Computed values

[DFT-PBEsol] Hg3Se4Zn (space group #160), +2% biaxial strain parallel to (11-20), zero out-of-plane strain: calculated electronic band gap = 0.00 eV
[r2SCAN+D3(BJ)-ATM] Ag3NaSe4Zr (space group #215), +2% (111) biaxial strain: calculated electronic band gap = 1.54 eV